First-principles data

GFN1-xTB (tight binding) gives rhombohedral GeSi7 [R3m] (+1.6% biaxial (0001) strain at constant perpendicular cell length) a hole mass (harmonic mean over directions) of 0.308 m_e.